Computed values

Q: What does transition-state theory on RPBE//r²SCAN+rVV10 give for the reaction Ge2H6(g) → Ge2H5* + H* (dissociative adsorption) at two neighbouring rebonded atoms at a step's foot (bare Si and bare Si) on otherwise H-covered Si(001)-2×1 with rebonded SB steps (4.73 nm² cell) (remark: r2SCAN+rVV10 missed its lab check on barriers; the saddle may be that of another motion)?
A: The decadic logarithm of the rate per available site in 1/s, from the gas phase over the barrier, at 1 Torr and 400 °C is 1.1, the decadic logarithm of the rate per available site in 1/s, from the gas phase over the barrier, at 1 Torr and 600 °C is 1.2, the decadic logarithm of the rate per available site in 1/s, from the gas phase over the barrier, at 1 Torr and 800 °C is 1.3 and the decadic logarithm of the rate per available site in 1/s, from the gas phase over the barrier, at 1 Torr and 1000 °C is 1.4.